[r²SCAN] LiSmS2 (R-3m), +1.12% shear strain between [0001] and [11-20]: calculated band-gap energy = 0.0 eV
[EV93] Ga4BP5 (#119): calculated band-gap energy = 1.0 eV
[HSE06] Ba3MgAg2 (P4/mmm): calculated band-gap energy = 0.0 eV
[PBEsol+SOC] CuAgMnSiTe4 (#82): calculated band-gap energy = 0.0 eV
[HSE06] AgTlS (#62): calculated band-gap energy = 1.1 eV
[HSE06] La2GaCoO6 (#148): calculated band-gap energy = 3.7 eV
[HSE12s] Lu3S4 (#12): calculated band-gap energy = 0.0 eV
[HSE06] CuHg2GaTe4 (#82): calculated band-gap energy = 0.5 eV